{"compound": "a-InGaZnO4 at a low density of 5.53 g/cm³", "system": "O atom (bonded to 2 In and 1 Ga at 1.86 to 2.15 Å), quenched structure 3, no defects", "method": "r²SCAN", "remark": "such values missed their lab check; a learned potential made the glass; the sign means little, as η is near 1", "¹⁷O quadrupolar coupling constant C_Q [MHz]": 5.04, "quadrupolar asymmetry parameter ηQ": 0.93}